DFT results

We ran PBEsol on the (1 1 0) surface of vaesite (nickel disulphide) (film thickness 3.9 Å) and found that its ionization energy is 5.5 eV.
We ran PBEsol on B1 lanthanum monoantimonide and found that its lattice constant a is 6.451 Å. In experiments on it, a = 6.48 Å (NaCl type (B1)).